r²SCAN gives Mo migration by the interstitial mechanism in alpha-quartz GeO2 (space group P3121) (path: the lowest for long-range travel along one line, charge +2) (remark: a rival form or path lies close; the supercell may bias an open shell's anisotropy; not checked against measurements) a slope of the migration barrier with tensile biaxial strain in the (001) plane of 30 meV/%, a slope of the migration barrier with tensile strain under uniaxial stress along [100] (minimum over orientations) of 8 meV/% and a slope of the migration barrier with tensile strain under uniaxial stress along [100] (maximum over orientations) of 11 meV/%.